Computed values

Q: What does rev-vdW-DF2 give for CH3CH2CH2C* → CH3CH2CHC* + H* on the Al-terminated Al3Ti(110) surface?
A: The length of the breaking C-H bond in the transition state is 1.65 Å, the magnitude of the imaginary vibrational wavenumber at the saddle point, slab kept rigid is 629 1/cm, the Bader charge on the adsorbate in the transition state (net) is -2.31 e and the ΔE_ZPE‡ for the forward reaction is -0.15 eV.

Task: estimate the rev-vdW-DF2 result for the decomposition of surface-bound CCHCH(O)CHCHC to surface-bound CCHCHC(O)CHC and hydrogen adatom on Ru(10-15).
Answer: length of the breaking C-H bond in the transition state 1.47 Å, magnitude of the imaginary vibrational wavenumber at the saddle point, slab kept rigid 667 1/cm, Bader charge on the adsorbate in the transition state (net) -1.42 e and ΔE_ZPE‡ for the forward reaction -0.17 eV

Q: What does rev-vdW-DF2 give for the decomposition of surface-bound CH3CH2CH2CH2 to surface-bound CH3CH2CHCH2 and hydrogen adatom on Rh(211)?
A: The length of the breaking C-H bond in the transition state is 1.41 Å, the magnitude of the imaginary vibrational wavenumber at the saddle point, slab kept rigid is 595 1/cm, the Bader charge on the adsorbate in the transition state (net) is -0.07 e and the ΔE_ZPE‡ for the forward reaction is -0.11 eV.

Task: estimate the rev-vdW-DF2 result for the reaction cyclo[CH2CH2CHCHCH]* → CpH* + H* on Si-terminated MnP-type RhSi(011) (axes b < a < c).
Answer: length of the breaking C-H bond in the transition state 1.70 Å, magnitude of the imaginary vibrational wavenumber at the saddle point, slab kept rigid 679 1/cm, Bader charge on the adsorbate in the transition state (net) -0.96 e and ΔE_ZPE‡ for the forward reaction -0.15 eV